First-principles data

Crystal	Case	Functional	Remark	¹⁷O NMR quadrupolar coupling parameter C_Q [MHz]
amorphous In-Ga-Zn oxide (In:Ga:Zn = 2:1:1)	O atom (bonded to 2 In and 1 Ga at 1.82 to 2.17 Å) (the higher in coupling of 2 such), defect-free, quenched sample 5	LAK on r2SCAN geometries	such values missed their lab check; a learned potential made the glass	4.57